DFT results

C6H4CuN5(122) slab [#2], top layer CuN, then N, from the bulk band edges
functional: DFT-HSE06
electron affinity: 2.38 eV

Zn2SeS(11-20) slab [#160], top layer Zn2SeS, then Zn2SeS, from the bulk band edges
functional: DFT-HSE06
electron affinity: 3.71 eV

Na2Nb2P6O21(11-20) slab [#176], top layer 4 O, then 2 O (out of P2O2), half a plane of O, 2 P (out of P2O2) and P4O, from the bulk band edges
functional: DFT-HSE06
electron affinity: 7.12 eV

MgHgS2 [P-4m2], (112) surface, ending in MgHgS2 over MgHgS2, from the bulk band edges
functional: DFT-HSE06
electron affinity: 4.53 eV

CuTi2O2(PO4)2 [P21/c], (100) surface, ending in half a plane of Cu over O, from the bulk band edges
functional: DFT-HSE06
electron affinity: 5.25 eV

wolframite-type VInO4(001) slab [#13], top layer O, then O and InV, from the bulk band edges
functional: DFT-r2SCAN
electron affinity: 5.01 eV

SnCdCu2Te3S(11-1) slab [#8], top layer half a plane of Cd, then Te, from the bulk band edges
functional: DFT-HSE06
electron affinity: 3.94 eV

TiNa2Cl4(010) slab [#55], top layer Cl, then Na, from the bulk band edges
functional: DFT-HSE06
electron affinity: 1.56 eV